First-principles data

Compound  Case  Functional  Remark  Result
CHCO* → CHC* + O* on Mo(111)  -  r2SCAN+rVV10//rev-vdW-DF2  not checked against measurements  reaction energy (each species adsorbed separately) -1.16 eV
bare Ru(0001) surface  reaction Si(OH)(OtBu)3 → Si(OtBu)3* + OH* (Si(OH)(OtBu)3 = tris(tert-butoxy)(hydroxy)silane), 1.01 nm² of surface per supercell  RPBE//r2SCAN+rVV10  not checked against measurements  reaction energy (from the separated reactants to the adsorbed products, with the surface annealed) 1.68 eV
α-cristobalite SiO2(101) with 4.9 single silanols per nm²  reaction O-H* + SiMe2(NMe2)2 → O-SiMe2(NMe2)* + HNMe2 (first ligand exchange), 1.63 nm² cell  HSE06-D3(BJ)//r2SCAN+rVV10  not checked against measurements; the by-product is still bonded  reaction energy (from the separated reactants to the adsorbed products, before desorption) -0.42 eV
Cu(100), with half a layer of Cl in fourfold hollows (c(2×2))  reaction BuSH → SBu* + H* (by S-H scission, on the surface's metal atoms; BuSH = butanethiol), 1.01 nm² of surface per supercell  r2SCAN+rVV10  not checked against measurements; other bonds change too  reaction energy (from the separated reactants to the adsorbed products) 0.56 eV